r2SCAN+U run on Co1 Fe4 Ni1 O8 (R3m, #160) finished: mean atomic volume = 10.6 Å³ per atom